{"formula": "SiO2 on pseudomorphic Si0.75Ge0.25(110) with the in-plane lattice constant of Si", "case": "Si dangling bond (backed by three Si, a centre of the Pb family) with added SH near the interface, distance from interface 2 into the Si0.75Ge0.25: 0.8 Å", "xc": "HISS", "remark": "one site in one model; the site was built around H, so may be tight; a lower structure may be missing; not checked against measurements", "passivation reaction energy (negative if exothermic) exchanging atoms with orthorhombic S8 and H2 molecules (Fermi level at mid-gap of Si0.75Ge0.25) [eV]": -0.61, "passivation reaction energy (negative if exothermic) from H2S, releasing 1/2 H2 (Fermi level at mid-gap of Si0.75Ge0.25) [eV]": -0.12}